Computed values

r2SCAN+rVV10 run on bare amorphous InGaZnO4, surface O atom (bonded to 2 Ga, and to Al of the adsorbate; 0.4 Å below the adsorbate-free surface's top heavy atom) beside intact adsorbed AlMe2(OiPr), coverage 0.86 per nm² (remark: one small patch, and a learned potential made the glass) finished: shortest O–Ga bond = 1.88 angstrom, max. O-Ga bond distance = 1.89 angstrom, d(O–Al_ads) = 1.83 angstrom
r2SCAN+rVV10 run on β-Ga2O3 (010) surface without adsorbates, surface O atom (bonded to 3 Ga; 1.7 Å below the surface's top heavy atom; one of 8 alike) (remark: the surface is metastable, as it has a lower form) finished: shortest O–Ga bond = 1.85 angstrom, max. O-Ga bond distance = 1.98 angstrom